First-principles data

Compound, Symmetry, Method, Cohesive-energy deficit in the random-phase approximation (RPA) [eV/atom]
LiAlO2, P41212, derived from diffusion Monte Carlo on cohesion (with LDA's fixed nodes) and from the RPA on formation and cohesion (on r2SCAN's orbitals), 0.26
wurtzite-derived BeSiN2, -, derived from diffusion Monte Carlo on cohesion (with LDA's fixed nodes) and from the RPA on formation and cohesion (on r2SCAN's orbitals), 0.20
Ba2Mg(CO3)3, P31c, derived from diffusion Monte Carlo on cohesion (with LDA's fixed nodes) and from the RPA on formation and cohesion (on r2SCAN's orbitals), 0.31
Al2CS, I-42d, derived from diffusion Monte Carlo on cohesion (with LDA's fixed nodes) and from the RPA on formation and cohesion (on r2SCAN's orbitals), 0.27